GaInO3 (space group R3c) ((0001) plane strained biaxially by +1.6%, remaining dimensions unchanged) was studied in GGA-PBEsol, where its mean distance to the nearest neighbour equals 1.998 Å, its shortest distance from In to its first shell of neighbours equals 2.140 Å and its longest distance from In to its first shell of neighbours equals 2.261 Å.
TiSi (space group Cmmm) (+3.38% shear strain between [010] and [001]) was studied in GGA-PBEsol, where its mean distance to the nearest neighbour equals 2.616 Å, its shortest distance from Ti to its first shell of neighbours equals 2.616 Å and its longest distance from Ti to its first shell of neighbours equals 2.848 Å.
A two-dimensional structure of Bi2ZrHfBr2 (in-plane ε_xx = ε_yy = +1.5%) was studied in GGA-PBE, where its mean distance to the nearest neighbour equals 2.855 Å, its height between the outermost atoms equals 4.227 Å, its shortest distance from Br to its first shell of neighbours equals 2.767 Å and its longest distance from Br to its first shell of neighbours equals 2.772 Å.
Pd3Fe (space group Pm-3m) (on the lattice of Co3Fe) was studied in GGA-PBE, where its mean distance to the nearest neighbour equals 2.512 Å and its mean distance from the Pd site to its 12 nearest neighbours equals 2.512 Å.